Simulation summary

When Co(tmeda)Cl adsorbed on Co/Si-terminated CoSi(100) precovered with 16.6 Si per nm² (1.56 nm² cell, tmeda: tetramethylethylenediamine) is calculated with rev-vdW-DF2 (remark: an adsorbed state may be short-lived), the net Bader charge on the adsorbate is -0.55 e, the work function change on adsorption is -1.12 eV and the highest harmonic wavenumber of the adsorbate is 3058 cm-1.
When the removal of one fluorine atom from an isolated PbOF2 molecule to leave PbOF is calculated with r2SCAN-D4//ωB97X-D3(BJ) (remark: not checked against measurements), the bond dissociation energy at 0 K is 2.30 eV.